Calculated properties

With DFT-r2SCAN, we obtain for BiZrO4 [P-1] an ion-clamped dielectric constant (r²SCAN) of 5.71.
Calculations on La4Ti3O12 [R-3] with DFT-r2SCAN yield an ion-clamped dielectric constant (r²SCAN) of 5.50.
With DFT-r2SCAN, we obtain for Sc6WO12 [R-3] an ion-clamped dielectric constant (r²SCAN) of 4.82.
Calculations on ErYAl2O6 [Pmc21] with DFT-r2SCAN yield an ion-clamped dielectric constant (r²SCAN) of 3.81.
With DFT-r2SCAN, we obtain for BaTe3O7 [P2_1/c] an ion-clamped dielectric constant (r²SCAN) of 4.09.
With DFT-r2SCAN, we obtain for Ag2MgSiTe4 [I-42m] an ion-clamped dielectric constant (r²SCAN) of 7.95.
Calculations on LaTaN3 [C2/m] with DFT-r2SCAN yield an ion-clamped dielectric constant (r²SCAN) of 7.91.
Calculations on ZnGaAsS [R3m] with DFT-r2SCAN yield an ion-clamped dielectric constant (r²SCAN) of 7.95.